{"compound": "AgGaSnS4", "space_group": "I-4", "method": "r²SCANh, of the electrons alone, at long wavelengths", "refractive index anisotropy (Δn)": 0.014, "refractive index": 2.361}
{"compound": "Co₉Lu₂Dy", "space_group": "R3̄m, #166", "method": "DFT (PBEsol)", "remark": "4f moments left out", "site magnetic moment (max.) [Bohr magnetons]": 1.47, "magnetisation μ_0M [T]": 0.76, "absolute DOS spin polarization at E_F [%]": 65, "min(E_non-FM) − E_FM [meV per magnetic atom]": 16}
{"compound": "Cu₄Ni₂Sr₃P₆", "space_group": "Immm, #71", "method": "DFT (r2SCAN)", "mean atomic volume [Å³/atom]": 16.8}
{"compound": "MnBF₅", "space_group": "C2/c, #15", "method": "HSE06 with independent particles", "HSE06 Abbe number": 105.8, "HSE06 high-frequency dielectric constant in the independent-particle approximation": 1.87}
{"compound": "Ga₃Fe₇", "space_group": "C2/m, #12", "method": "DFT (r2SCAN)", "E_f [eV per atom]": -0.11}
{"compound": "InY₃O₆", "space_group": "Ia3̄, #206", "method": "HSEsol", "net spin moment [μB per atom]": 0.00}
{"compound": "Fe2GeO4", "space_group": "Fd-3m", "lab value": "bulk modulus 196 GPa", "method": "r²SCAN+U", "compression modulus [GPa]": 186}
{"compound": "Nb₃P", "space_group": "Pm3̄n, #223", "system": "(111)-oriented surface", "method": "DFT (r2SCAN)", "surface energy σ [J m-2]": 2.05}
{"compound": "TiMg₆O₈", "space_group": "Fm3̄m, #225", "method": "DFT (r2SCAN)", "net spin moment [μB per atom]": 0.00}
{"compound": "InMo₂N", "space_group": "P6₃/mmc, #194", "method": "DFT (r2SCAN)", "calculated VBM–CBM gap [eV]": 0.00}
{"compound": "Ca4NdO(BO3)3", "space_group": "Cm", "method": "hybrid DFT (HSE06)", "remark": "4f levels left out", "calculated VBM–CBM gap [eV]": 6.20}
{"compound": "Sc4NiPt2", "space_group": "I4/mmm", "method": "DFT (PBEsol)", "shear modulus [GPa]": 42, "Young's modulus of elasticity [GPa]": 112}
{"compound": "aragonite CaCO3", "space_group": "Pnma", "method": "DFT (r2SCAN)", "lattice contribution to the thermal conductivity at 300 K, maximized over direction (Boltzmann equation, r2SCAN functional) [W/(m K)]": 2.54}
{"compound": "YSbSe₃", "space_group": "P2₁/m, #11", "method": "DD-RSH-CAM with spin-orbit coupling", "offset of the lowest direct gap above the band gap calculated with DD-RSH-CAM [eV]": 0.42}
{"compound": "Th₃Cs₂Te₆", "space_group": "C2/m, #12", "method": "DFT (PBEsol)", "intrinsic resistivity at 300 K [uOhm cm]": 258.1}
{"compound": "Mg₄SrBa₃F₁₆", "space_group": "Cm, #8", "system": "(010)-oriented surface", "method": "DFT (r2SCAN)", "surface energy σ [J m-2]": 0.60}
{"compound": "cubic perovskite barium metatitanate", "lab value": "BaTiO3 (P4mm): electronic permittivity 5.8 (square of refractive index)", "method": "HSE06 with independent particles", "HSE06 Abbe number": 17.6, "HSE06 high-frequency dielectric constant in the independent-particle approximation": 4.99, "optical absorption coefficient at 193 nm (HSE06 bands) [per μm]": 82.94}
{"compound": "wurtzite cobaltous oxide", "space_group": "P6₃mc, #186", "lab value": "CoO (rocksalt, Fm-3m): density 6.5 g/cm³", "method": "r²SCAN+U", "mass per unit volume [g/cm^3]": 5.21, "energy above the convex hull of competing phases [meV atom⁻¹]": -72}
{"compound": "Ga₅CuTe₈", "space_group": "P4̄2m, #111", "method": "DFT (r2SCAN)", "shear modulus [GPa]": 22, "Young's modulus of elasticity [GPa]": 54}
{"compound": "PtSrSi", "space_group": "P6̄m2, #187", "method": "DFT (r2SCAN)", "mean atomic volume [Å³/atom]": 23.3}
{"compound": "V₃Cu₅KO₁₃", "space_group": "P1̄, #2", "method": "r²SCAN+U with independent particles and r²SCAN+U's gap, at long wavelengths", "independent-particle birefringence Δn in the long-wavelength limit": 0.153, "index of refraction n(λ → ∞) at the independent-particle level": 2.29}
{"compound": "Cd₅Na₇", "space_group": "C2/m, #12", "method": "r²SCAN+rVV10", "second-highest principal plasma energy divided by the highest": 0.73, "solar absorptance α_s (flat surface) [%]": 26, "daylight transmittance at a film thickness of 10 nm [%]": 39, "negative of the ratio of the real to the imaginary part of the permittivity at 633 nm": 0.93, "R(633 nm) [%]": 70, "variation of reflectance R with polarisation at 633 nm [points]": 39}
{"compound": "sulvanite-type copper tantalum selenide", "space_group": "P4̄3m, #215", "method": "hybrid DFT (HSE06)", "net spin moment [μB per atom]": 0.00}
{"compound": "Sr3Ge2B6O16", "space_group": "P-1", "method": "DFT (r2SCAN)", "compression modulus [GPa]": 92}
{"compound": "GaInAg₂Te₄", "space_group": "I4̄, #82", "method": "Boltzmann equation in r²SCAN", "κ_ph anisotropy ratio (max/min, 300 K, r2SCAN-BTE)": 1.03, "lattice thermal conductivity along the least conductive direction at 300 K (BTE, r2SCAN) [W/(m K)]": 1.67, "average frequency-normalised phonon broadening at 300 K at the r2SCAN level [%]": 4.0, "BTE-calculated mean phonon thermal conductivity κ_ph at 300 K using the r²SCAN functional [W/(m K)]": 1.71}
{"compound": "ZnCdMg₂S₄", "space_group": "I4̄2m, #121", "method": "DFT (r2SCAN)", "mass per unit volume [g/cm^3]": 3.28, "energy above the convex hull of competing phases [meV atom⁻¹]": 22, "cohesive energy per atom [eV per atom]": 3.49}
{"compound": "V₂Pt₄O₉", "space_group": "C2/c, #15", "method": "r²SCAN+U", "mean atomic volume [Å³/atom]": 12.3}
{"compound": "MoScO₄", "space_group": "Pbcn, #60", "method": "Meep, on r²SCAN+U with the gap of HSE06", "ER of the wire-grid polarizer (WGP) at 365 nm [dB]": 1.5, "365 nm transmittance as a wire-grid polarizer [%]": 94}
{"compound": "Cs4Sb2O5", "space_group": "Cm", "system": "(100) surface", "method": "r²SCAN+rVV10", "surface energy σ [J m-2]": 0.29}
{"compound": "RbSeO₂F", "space_group": "Pnma, #62", "method": "DFT (r2SCAN)", "mean atomic volume [Å³/atom]": 18.9}
{"compound": "GaMn₂Ge", "space_group": "P2₁, #4", "system": "(210)-oriented surface", "method": "DFT (r2SCAN)", "surface energy σ [J m-2]": 1.09}
{"compound": "MoLaO₄", "space_group": "P2₁/c, #14", "system": "temperature: 300", "method": "DFT (r2SCAN)", "lattice thermal conductivity along the c axis at 300 K (BTE, r2SCAN) [W/(m K)]": 3.55}